## PrNiC<sub>2</sub> (Amm2, No. 38)
PBEsol results
magnetization M: 0.56 μB/atom